Computed values

When La4PdAl12 (space group Im-3m) is calculated with r2SCAN meta-GGA, the free-carrier plasma frequency is 2.88 eV, the rms band velocity at the Fermi level is 5.02 ×10⁵ m/s and the λ × ρ_0 is 32.7 ×10⁻¹⁶ Ω m².
We ran r2SCAN meta-GGA on Sc2RuZn3 (space group P6_3/mmc) and found that its EFG V_zz (Sc) is 1.91 ×10²¹ V/m², its EFG asymmetry parameter η at the Sc site is 0.00, its absolute value of the nuclear quadrupole coupling constant of scandium is 10.2 MHz, its maximum scandium nuclear quadrupole resonance (NQR) frequency is 2.18 MHz, its EFG V_zz (Ru) is -5.33 ×10²¹ V/m² and its EFG asymmetry parameter η at the Ru site is 0.00.